Q: What does HISS give for N on O's site next to a vacancy of O in beta-Ga2O3 in C2/m (on the O site with 4 Ga neighbours at a mean 2.01 Å and the O site with 3 Ga neighbours at a mean 1.87 Å, net spin 1 μB at charge 0 and 0 μB at charge -1, in a metastable form at charge 0) (remark: one charge is never the lowest (negative U); the host also self-traps holes; such barriers missed their lab check, and real ones can be far lower)?
A: The Marcus hole-capture barrier, q = -1 is 0.38 eV.

Q: What does RPBE give for a single Mn adatom on Pd(100) (remark: the same calculation in r2SCAN+rVV10 missed its lab check on metal adatoms; the slab's magnetism may be an artefact)?
A: The adatom adsorption energy E_ads (gas-phase atom as zero, negative if bound) is -3.534 eV.

Task: estimate the DFT (LDA) result for an α-In2Se3-type monolayer of GaInSSe2 (Se-Ga-S-In-Se from the bottom) (the polar form is the one with its fourfold metal below, in the reversed form with its fourfold metal above, on the polar form's lattice) (remark: not checked against measurements).
Answer: vacuum-aligned VBM (upper-side vacuum) -5.477 eV and CBM energy referenced to the top-surface vacuum level -4.084 eV

Task: estimate the HSE06 on r2SCAN geometries result for heavily doped InAs (F-43m) with 3.12% substitution of In by Ca ([Ca] = 5.6×10²⁰ cm⁻³) (periodically arranged neutral impurities, cell dimensions from r2SCAN+rVV10 for the undoped crystal, no spin-orbit interaction) (remark: not checked against measurements).
Answer: valence-band shift ΔEv relative to the undoped crystal, aligned at the host cores 0.031 eV, Bloch spectral weight of the VB edge 98 %, Ca contribution to the valence band maximum 1.4 %, shift of the conduction band minimum on doping, referenced to the host atomic cores 0.121 eV, CBM spectral weight 92 % and percentage contribution of calcium to the conduction band minimum (CBM) 0.1 %

Q: What does LAK on r2SCAN geometries give for an In atom (bonded to 5 O; 3.67 Å from the defect) at an O vacancy (charge 0; the missing O was bonded to 3 In and 1 Zn; nearest metals In at 1.9 Å, Zn at 1.9 Å, In at 2.1 Å, In at 3.2 Å and Zn at 3.5 Å) in In-Ga-Zn oxide (amorphous, 3:2:1 metal atomic ratio) (remark: such values missed their lab check, which had only other elements; a learned potential made the glass; it may ionize in a larger cell)?
A: The C_Q(¹¹⁵In) is -106 MHz.

Task: estimate the RPBE//rev-vdW-DF2 result for Mo(N(CH3)2)4 adsorbed on Mo(321) precovered with 10.8 NH per nm² (cell cross-section 1.67 nm^2) (remark: the same calculation in rev-vdW-DF2 missed its lab check on clean surfaces; an adsorbed state may be short-lived; it binds differently on the clean surface).
Answer: shift in adsorption energy vs. the clean surface (positive if weaker) 1.32 eV

Task: estimate the BEEF-vdW on rev-vdW-DF2 geometries result for an ordered monolayer of the sulfonic acid C4H10O3S (R-SO3H → RSO3* + ½ H2, R = butyl) on adsorbate-free Al(111) surface (areal density 4.84 nm⁻², 1-molecule supercell) (remark: not checked against measurements; a thicker slab binds a little more weakly).
Answer: per-molecule reaction energy ΔEr (from the uncoated surface and gaseous reactant, ΔEr < 0 favorable) -1.98 eV

Task: estimate the harmonic transition-state theory on r2SCAN+rVV10//rev-vdW-DF2 result for the reaction Si2H6* → 2 SiH3* on Si-terminated C54-TiSi2(111) precovered with 5.9 I per nm² (cell cross-section 1.36 nm^2) (remark: the same calculation in rev-vdW-DF2 missed its lab check on clean surfaces' barriers; the layer has a lower arrangement that the search missed; the saddle has no imaginary mode on a rigid slab; the surface itself rearranges; the layer rearranges into a higher form than its reference, and a lower one may exist).
Answer: base-10 logarithm of the forward reaction rate constant in s⁻¹ at 200 °C -3.5, base-10 logarithm of the forward reaction rate constant in s⁻¹ at 300 °C -1.2, base-10 logarithm of the forward reaction rate constant in s⁻¹ at 400 °C 0.4 and log10 γ (reaction probability per gas-phase collision with the surface, no blocking by the layer, 300 °C) -13.8

Task: estimate the PBEsol on HSE06 geometries result for C on Si's site next to Te on Si's site in diamond cubic Si in Fd-3m (charge +1, spin 1/2, about C3v symmetry, nucleus: C with 3 Si at 1.92 Å, part of the defect and with the most spin) (remark: sensitive to the k-mesh; rough, as it's sensitive to the k-mesh).
Answer: ¹³C isotropic hyperfine parameter a_iso 29.1 MHz and b(¹³C) (where A∥ = a + 2b) 22.6 MHz

Task: estimate the DFT-r2SCAN result for an O atom (bonded to 3 In and 1 Ga; 2.67 Å from the defect) at an O vacancy holding one H (charge +1; as H on metal; the missing O was bonded to 2 In and 1 Ga; nearest metals In at 1.9 Å, Ga at 2.0 Å, In at 2.5 Å, In at 3.4 Å and In at 3.4 Å) in amorphous indium gallium oxide with an atomic In:Ga ratio of 2:1 (remark: such values missed their lab check; a learned potential made the glass).
Answer: ¹⁷O quadrupole coupling C_Q (eQV_zz/h) 2.37 MHz and asymmetry parameter η of the electric field gradient tensor 0.33

Task: estimate the DFT-HSE06 result for a substitutional H on an O site in amorphous indium tin oxide (In/Sn = 9/1) (EF at the CBM, chemical potentials referenced to ½O2 and ½H2) (remark: a learned potential made the glass; not checked against measurements; some of its traps are shallow in r2SCAN, and may ionise in a larger cell; at some sites another trap is over 1 eV lower).
Answer: σ(E_f) over sites, q = -1 1.1 eV

Task: estimate the DFT-HSE06 result for V_O near the interfaces of a ZrO2/SiO2 bilayer on Si(001) (depth 1.8 Å into a-ZrO2 from the second SiO2–ZrO2 interface (interface 3), bonded to 3 Zr) (remark: one site in one model; the glass itself may hold the carrier; a lower structure may be missing; this method missed its lab check).
Answer: ε(+2/+1) − E_VBM, Si 1.05 eV, energy from the +2/+1 defect level up to the conduction band minimum of silicon 0.08 eV, thermodynamic transition level ε(+2/+1) relative to the valence band maximum of amorphous ZrO2 4.31 eV, EC − Et (+2/+1, a-ZrO2) 0.75 eV, thermodynamic transition level ε(+2/+1) relative to the valence band maximum of amorphous SiO2 4.89 eV and EC − Et (+2/+1, a-SiO2) 2.58 eV

Q: What does rev-vdW-DF2 give for an ordered monolayer of the carboxylic acid C13H10O2 (R-COOH → RCOO* + ½ H2, R = biphenyl-4-yl) on bare Cu(100) (3.94 molecules per nm², 2 per cell) (remark: not checked against measurements)?
A: The per-molecule reaction energy ΔEr (from the uncoated surface and gaseous reactant, ΔEr < 0 favorable) is -1.60 eV, the ΔE_rxn per unit area (vs uncoated surface + gas, negative if exothermic) is -6.3 eV/nm² and the Φ_bare is 4.82 eV.

Q: What does rev-vdW-DF2 on r2SCAN+rVV10 geometries give for the reaction Si-O + HF → Si-F + H-O of one molecule with one Si-O bond in amorphous CaMgSi2O6 (at one 1.65 Å bond picked as typical, with the attacked Si bonded to 4 O, and the leaving O to 2 Si at an angle of 121° to the bond) (remark: barely checked against measurements; a learned potential made the glass; other bonds change too; probably about 0.2 eV too low, to judge by coupled cluster on molecules; the search is unsure in glasses with a metal)?
A: The energy of the transition state with respect to the separated reactants (free molecule and glass) is 1.15 eV.

Task: estimate the DFT-r2SCAN result for an H atom (neighbours Ga at 1.60 Å (which has 3 O), In at 2.10 Å (4 O); nearest O at 2.60 and 2.60 Å) at an O vacancy holding one H (charge -1; as H on metal; the missing O was bonded to 2 In and 1 Ga; nearest metals In at 2.0 Å, In at 2.1 Å, Ga at 2.1 Å, Zn at 2.7 Å and Zn at 3.2 Å) in In-Ga-Zn oxide (amorphous, 2:1:1 metal atomic ratio) (remark: such values missed their lab check, which had only other elements; a learned potential made the glass; it may ionize in a larger cell; metals trap two of the electrons, and in HSE06 such forms are almost never as stable as charge +1).
Answer: C_Q(²H) 0.081 MHz and asymmetry parameter η of the electric field gradient tensor 0.10

Task: estimate the LAK on r2SCAN geometries result for an O atom (bonded to 2 In and 1 Zn; 3.76 Å from the defect) at an O vacancy holding two H (charge 0; as two H on metals; the missing O was bonded to 2 In and 2 Zn; nearest metals In at 2.1 Å, Zn at 2.2 Å, Zn at 2.4 Å, In at 2.8 Å and Zn at 3.0 Å) in amorphous In-Zn oxide (In:Zn = 1:2) (remark: such values missed their lab check; a learned potential made the glass; includes a lasting rearrangement of the glass).
Answer: ¹⁷O quadrupole coupling C_Q (eQV_zz/h) 2.94 MHz

Q: What does optB88-vdW on rev-vdW-DF2 geometries give for an ordered monolayer of the carboxylic acid C12H24O3 (R-COOH → RCOO* + ½ H2, R = 11-hydroxyundecyl) on adsorbate-free Pt(111) surface (areal density 5 nm⁻², 1-molecule supercell) (remark: not checked against measurements; noisy by about 0.05 eV)?
A: The Φ_bare is 5.99 eV.

Q: What does r2SCAN on PBEsol geometries give for randomly distributed substitutional Ge on Al sites in scandium trialuminide in Pm-3m (12.0 defects per 100 lattice sites, i.e. 16% of the Al sublattice)?
A: The estimated relative weight of Sc states in the Fermi-level PDOS is 57 %, the estimated relative weight of Al states in the Fermi-level PDOS is 29 % and the estimated relative weight of Ge states in the Fermi-level PDOS is 14 %.

Task: estimate the transition-state theory on r2SCAN+rVV10 result for an isolated Ag adatom on a 1T-ZrS2 monolayer (remark: this method missed its lab check on barriers; may depend on the cell and k-mesh; only a scale, as the barrier is under 3 kT).
Answer: single-path hopping rate in the most favorable direction at 400 °C 9.8e+10 s⁻¹

Q: What does DFT-r2SCAN give for amorphous Hf2Si2O5N2 with one added Mo atom (charge +5 e, most stable site in each amorphous cell, cell-averaged) (remark: a learned potential made the glass)?
A: The QTAIM charge of Mo is 2.35 e and the total spin magnetic moment is 1 μ_B.

Task: estimate the DFT-HSE06 result for a vacancy–O defect pair (v_{B}–O_{N}) in hexagonal boron nitride (at the measured lattice, charge -1, spin 1/2, about C2v symmetry, nucleus: B with 3 N at 1.44 to 1.46 Å, 3.8 Å from the atom with the most spin, mean of 2 alike) (remark: in a test radical the isotropic part was over 25% off the all-electron value).
Answer: A(¹¹B) principal value (smallest in magnitude) 4.39 MHz, principal ¹¹B hyperfine coupling constant with the second-largest absolute value 4.56 MHz, principal ¹¹B hyperfine coupling constant with the largest absolute value 6.62 MHz and core polarisation term of the ¹¹B isotropic HFCC -0.23 MHz

Q: What does r2SCAN+rVV10 give for the reaction AsH2C(CH3)3(g) → AsHC(CH3)3* + H* (dissociative adsorption; AsHC(CH3)3 goes to the In atom and H to the As atom) at two bonded surface atoms (bare In and bare As) on clean InAs(110) (1.57 nm² cell)?
A: The zero-point energy correction to the activation energy from the adsorbed state is -0.10 eV, the zero-point energy correction to the transition-state energy relative to the separated reactants is -0.09 eV, the zero-point correction to E_ads before reaction is 0.01 eV and the ZPE correction to the reaction energy, separated reactants → product is -0.01 eV.

Task: estimate the rev-vdW-DF2 result for the reaction Al(CH3)3* → Al(CH3)2* + CH3* on Al/Ru-terminated RuAl(110) (remark: further bonds break past the saddle).
Answer: length of the breaking Al-C bond in the transition state 2.38 angstrom, imaginary frequency of the transition state (magnitude, rigid slab) 145 cm⁻¹, net Bader charge of the adsorbate at the transition state 0.32 e and ZPE correction to Ea,fwd -0.02 eV

Q: What does DD-PBE0 on HSE06 geometries give for N on O's site next to N on O's site in monoclinic ZrO2 in P21/c (charge +2, spin 1, on the O site with 3 Zr at a mean 2.09 Å and the O site with 3 Zr at a mean 2.09 Å, about C1 symmetry, nucleus: Zr with 5 O at 2.03 to 2.17 Å and 2 N at 2.23 to 2.38 Å, 2.23 Å from the atom with the most spin) (remark: the ground state is unsure; the isotropic part is numerically unsure by about 3 MHz; the isotropic part lacks core polarization)?
A: The ⁹¹Zr Fermi contact term A_iso is 13.6 MHz.